Computed values

joint attack of HF and H3O⁺ on SiF3-OAl(OH)2(H2O) (a cluster representing aluminum silicate) that breaks the Si–O bond in water, associative reaction path, 1 M etchant as a preformed complex, 3 added explicit waters
functional: B3LYP-D4/C-PCM
remark: this method missed its lab check; the metal has fewer neighbors than in many solids, so may react far more easily than its film; the metal may hold too few waters; forms with a further bridge, which can be much lower, were left out
Gibbs energy rise at 25 °C (between the two points that set ωB97M-V's barrier): 47.7 kJ/mol

Si–O bond cleavage in SiF3-OSiH3 (a cluster model of SiO2) by HF2⁻ in aqueous solution, plus 6 explicit H2O, etchant conc. 1 M, proceeding associatively
functional: B3LYP-D4/C-PCM
remark: this method missed its lab check
Gibbs energy rise at 25 °C (between the two points that set ωB97M-V's barrier): 28.1 kJ/mol